Calculated properties

CaScSiH in P-6m2 | r2SCAN meta-GGA | average volume per atom 19 Å³/atom